Simulation summary

bare TiN(100), surface Ti atom (bonded to 5 N, and to N of the adsorbate; level with the adsorbate-free surface's top heavy atom; one of 2 alike) beside the adsorbed product of the step SiH(NMe2)3 → SiH(NMe2)2* + NMe2*, coverage 0.86 per nm² | r²SCAN ΔSCF on r²SCAN+rVV10 geometries (remark: its lab check passed, but had no case like this; the program warned about the relaxation's electronic state; the product may have lower forms) | Ti 2p3/2 binding energy shift relative to the substrate peak 0.26 eV | ΔBE_initial(Ti 2p3/2) vs. substrate peak 0.35 eV | Ti 2p3/2 final-state shift vs. the substrate line -0.09 eV
bare anatase-phase TiO2 (101) substrate, surface Ti atom (bonded to 5 O, and to N of the adsorbate; 0.7 Å below the adsorbate-free surface's top heavy atom; one of 2 alike) beside intact adsorbed SiH(NMe2)3, at a coverage of 0.86/nm² | HSE06 ΔSCF on r²SCAN+rVV10 geometries (remark: its lab check passed, but had no case like this; at best metastable, as a reacted form is lower; less sure, as electrons probably drifted into a level that the hole pulls down; less sure for a transition metal in a compound) | Ti 2p3/2 binding energy shift relative to the substrate peak -0.12 eV
clean (001) face of TiSi2 in the C54 structure, surface Ti atom (bonded to 8 Si, and to Cl and Sn of the adsorbate; level with the adsorbate-free surface's top heavy atom; one of 2 alike) beside reacted SnCl4 (split into Cl2Sn (on Si and Ti) and 2 × Cl (on Ti)), at a coverage of 0.64/nm² | PBEsol ΔSCF on r²SCAN+rVV10 geometries (remark: its lab check passed, but had no case like this; the thin slab distorts; the surface is metastable, as it has a lower form; other products may be lower) | Ti 2p3/2 binding energy shift relative to the substrate peak 0.73 eV